DFT results

1. orthorhombic Ba3 Bi4 Pd4 (Immm): r2SCAN+rVV10 barium 5p occupation number per atom 6.0, centre of gravity of the occupied Ba 5p states with respect to the Fermi energy -13.66 eV, palladium 4d occupation number per atom 9.5, centre of gravity of the occupied Pd 4d states with respect to the Fermi energy -2.73 eV, bismuth 6s occupation number per atom 1.8, centre of gravity of the occupied Bi 6s states with respect to the Fermi energy -10.98 eV
2. tetragonal Ca2 Cu1 Pt4 Sn3 (P-4m2): r²SCAN platinum 5d occupation number per atom 9.2, centre of gravity of the occupied Pt 5d states with respect to the Fermi energy -3.61 eV, copper 3d occupation number per atom 9.8, centre of gravity of the occupied Cu 3d states with respect to the Fermi energy -2.58 eV, tin 5s occupation number per atom 1.5, centre of gravity of the occupied Sn 5s states with respect to the Fermi energy -8.09 eV
3. Na4Al3Ge3O12I sodalite: r²SCAN oxygen 2p occupation number per atom 5.2, mean energy of the filled oxygen 2p states measured from the valence band edge -2.41 eV, iodine 5p occupation number per atom 5.7, mean energy of the filled iodine 5p states measured from the valence band edge -0.03 eV
4. Sr2Ni3IrAs4 (P-4m2): r²SCAN nickel 3d occupation number per atom 8.9, centre of gravity of the occupied Ni 3d states with respect to the Fermi energy -2.13 eV, iridium 5d occupation number per atom 8.2, centre of gravity of the occupied Ir 5d states with respect to the Fermi energy -3.02 eV, arsenic 4s occupation number per atom 1.7, centre of gravity of the occupied As 4s states with respect to the Fermi energy -11.69 eV
5. tetragonal ordered Zr0.5Ti0.5N (I41/amd): r²SCAN zirconium 4d occupation number per atom 2.4, centre of gravity of the occupied Zr 4d states with respect to the Fermi energy -4.60 eV, titanium 3d occupation number per atom 2.5, centre of gravity of the occupied Ti 3d states with respect to the Fermi energy -3.55 eV, nitrogen 2p occupation number per atom 4.2, centre of gravity of the occupied N 2p states with respect to the Fermi energy -5.31 eV
6. rhombohedral Rh1 S6 Sc3 (R-3): r²SCAN scandium 3d occupation number per atom 1.6, rhodium 4d occupation number per atom 7.7, mean energy of the filled rhodium 4d states measured from the valence band edge -2.76 eV, sulfur 3p occupation number per atom 4.7, mean energy of the filled sulfur 3p states measured from the valence band edge -2.61 eV
7. monoclinic Al1 Ca2 O6 Ta1 (C2/m): r²SCAN aluminum 3p occupation number per atom 0.7, mean energy of the filled aluminum 3p states measured from the valence band edge -4.01 eV, tantalum 5d occupation number per atom 2.4, mean energy of the filled tantalum 5d states measured from the valence band edge -3.76 eV, oxygen 2p occupation number per atom 5.1, mean energy of the filled oxygen 2p states measured from the valence band edge -2.24 eV
8. NiGaTe (R-3m): r2SCAN+rVV10 nickel 3d occupation number per atom 8.9, centre of gravity of the occupied Ni 3d states with respect to the Fermi energy -2.16 eV, gallium 4s occupation number per atom 1.2, centre of gravity of the occupied Ga 4s states with respect to the Fermi energy -6.90 eV, gallium 4p occupation number per atom 2.2, tellurium 5s occupation number per atom 1.8
9. tetragonal Be1 Ce2 Ni3 Si4 (P-4m2): r²SCAN cerium 5d occupation number per atom 2.6, centre of gravity of the occupied Ce 5d states with respect to the Fermi energy -2.97 eV, cerium 4f occupation number per atom 1.0, centre of gravity of the occupied Ce 4f states with respect to the Fermi energy -0.83 eV, nickel 3d occupation number per atom 8.8, centre of gravity of the occupied Ni 3d states with respect to the Fermi energy -2.48 eV
10. tetragonal Ca1 Nb1 Ru2 (P4/mmm): r²SCAN niobium 4d occupation number per atom 4.0, centre of gravity of the occupied Nb 4d states with respect to the Fermi energy -2.97 eV, ruthenium 4d occupation number per atom 7.6, centre of gravity of the occupied Ru 4d states with respect to the Fermi energy -2.05 eV
11. In2Te3 (Imm2): r2SCAN+rVV10 indium 5s occupation number per atom 1.1, mean energy of the filled indium 5s states measured from the valence band edge -6.44 eV, indium 5p occupation number per atom 1.7, tellurium 5s occupation number per atom 1.7, mean energy of the filled tellurium 5s states measured from the valence band edge -11.22 eV, tellurium 5p occupation number per atom 4.3
12. orthorhombic Pt2 Sb1 Sn1 (Pmma): r²SCAN antimony 5s occupation number per atom 1.7, centre of gravity of the occupied Sb 5s states with respect to the Fermi energy -9.98 eV, antimony 5p occupation number per atom 3.2, centre of gravity of the occupied Sb 5p states with respect to the Fermi energy -4.34 eV
13. tetragonal As1 Pd5 Ta1 (P4/mmm): r²SCAN arsenic 4p occupation number per atom 3.6, centre of gravity of the occupied As 4p states with respect to the Fermi energy -4.86 eV
14. tetragonal Au4 Bi1 Ge1 Sn2 (I4/mmm): r²SCAN bismuth 6p occupation number per atom 3.2, centre of gravity of the occupied Bi 6p states with respect to the Fermi energy -3.32 eV
15. Ti3Ni4Sb4 (I-42m): r²SCAN antimony 5p occupation number per atom 3.8, mean energy of the filled antimony 5p states measured from the valence band edge -3.22 eV
16. hexagonal Co4 Ga1 Y1 (P6/mmm): r²SCAN gallium 4p occupation number per atom 2.7, centre of gravity of the occupied Ga 4p states with respect to the Fermi energy -3.31 eV
17. ZrCuAs2 (P4/nmm): r²SCAN zirconium 4d occupation number per atom 3.1, centre of gravity of the occupied Zr 4d states with respect to the Fermi energy -3.50 eV, copper 3d occupation number per atom 9.7, centre of gravity of the occupied Cu 3d states with respect to the Fermi energy -3.80 eV, arsenic 4s occupation number per atom 1.6, centre of gravity of the occupied As 4s states with respect to the Fermi energy -12.07 eV
18. monoclinic Br1 Cl1 O1 V1 (C2): r2SCAN+U+rVV10 vanadium 3d occupation number per atom 3.2, mean energy of the filled vanadium 3d states measured from the valence band edge -2.38 eV, oxygen 2p occupation number per atom 4.6, mean energy of the filled oxygen 2p states measured from the valence band edge -3.39 eV, bromine 4p occupation number per atom 5.3, mean energy of the filled bromine 4p states measured from the valence band edge -1.66 eV
19. RbMg(NH)(NH2) (Pnma): r2SCAN+rVV10 rubidium 4p occupation number per atom 6.0, mean energy of the filled rubidium 4p states measured from the valence band edge -10.81 eV, nitrogen 2p occupation number per atom 4.7, mean energy of the filled nitrogen 2p states measured from the valence band edge -2.42 eV, hydrogen 1s occupation number per atom 0.4, mean energy of the filled hydrogen 1s states measured from the valence band edge -5.87 eV
20. hexagonal Ba5 Cl1 Sb3 (P63/mcm): r2SCAN+rVV10 chlorine 3p occupation number per atom 5.8, mean energy of the filled chlorine 3p states measured from the valence band edge -5.67 eV
21. monoclinic Cs3 Pu2 Se6 Th1 (C2/m): r2SCAN+rVV10 cesium 5p occupation number per atom 6.0, centre of gravity of the occupied Cs 5p states with respect to the Fermi energy -10.35 eV, thorium 6d occupation number per atom 2.3, thorium 5f occupation number per atom 0.6, centre of gravity of the occupied Th 5f states with respect to the Fermi energy -3.06 eV, plutonium 6d occupation number per atom 1.8
22. tetragonal Ge2 O8 Th1 Zr1 (I-4m2): r²SCAN thorium 6d occupation number per atom 1.3, mean energy of the filled thorium 6d states measured from the valence band edge -3.01 eV, thorium 5f occupation number per atom 0.6, mean energy of the filled thorium 5f states measured from the valence band edge -1.93 eV, zirconium 4d occupation number per atom 1.7, mean energy of the filled zirconium 4d states measured from the valence band edge -3.12 eV
23. monoclinic Zn2 Zr5 (C2/c): r²SCAN zirconium 4d occupation number per atom 3.3, centre of gravity of the occupied Zr 4d states with respect to the Fermi energy -1.52 eV, zinc 3d occupation number per atom 9.9, centre of gravity of the occupied Zn 3d states with respect to the Fermi energy -7.17 eV
24. monoclinic Ca4 Cu1 (C2/m): r²SCAN copper 3d occupation number per atom 9.9, centre of gravity of the occupied Cu 3d states with respect to the Fermi energy -2.96 eV